[DFT (PBEsol)] CaP4Y2Zr [P2/m]: DOS within ~0.4 eV of EF = 0.177 states/eV per atom
[HISS] AuMgSc [P-62m], substitutional silver impurity at the gold site (AgAu) (next to 3 Mg and 6 Sc), substitution level 1/9: DOS within ~0.4 eV of EF = 0.625 states/eV per atom
[r2SCAN meta-GGA] Ga2SbSr5 [Fmmm]: DOS within ~0.4 eV of EF = 0.806 states/eV per atom
[DFT (PBEsol)] RuSiTi [Pnma], substitutional antimony impurity at the silicon site (SbSi), with 25% antimony: DOS within ~0.4 eV of EF = 0.606 states/eV per atom